Simulation summary

According to hybrid DFT (HSE06), the N_O defect in monoclinic zirconium oxide (at the O site with 3 Zr neighbors (average distance 2.09 Å), spin moment 1 μB in the +2 charge state and 0 μB in the +1 charge state, with the +1 charge state in a metastable structure) (remark: it has rearranged away from the named sites; one charge is never the lowest (negative U); such energies were too low in their lab check) has an Eem for electron capture at q = +2 (vertical, if radiative) of 1.82 eV and a vertical optical ionization energy, electron to the conduction band, initial charge state +1 of 4.84 eV. At the DD-r2SCAN level, the V_O–Sr_Hf center in baddeleyite-type hafnium dioxide (at the O site with 3 Hf neighbors (average distance 2.08 Å), spin moment 0 μB in the +2 charge state and 1 μB in the +1 charge state, with the +1 charge state in a metastable structure) (remark: one charge is never the lowest (negative U); such values missed their lab check) shows an Eem for electron capture at q = +2 (vertical, if radiative) of 0.97 eV and a vertical optical ionization energy, electron to the conduction band, initial charge state +1 of 3.67 eV. At the DFT (r2SCAN) level, the V_C–F_C center in 4H-carborundum in P63mc, #186 (h and k C sites, moment 0 μB for q = +1 and 1 μB for q = 0, metastable structure for q = 0) (remark: it has rearranged away from the named sites; such energies were too low in their lab check) shows an Eem for electron capture at q = +1 (vertical, if radiative) of 0.23 eV, a vertical optical ionization energy, electron to the conduction band, initial charge state 0 of 1.13 eV, a vertical transition energy for radiative hole capture, initial charge state 0 of 1.48 eV and a vertical optical transition energy for hole ionization at q = +1 of 2.38 eV.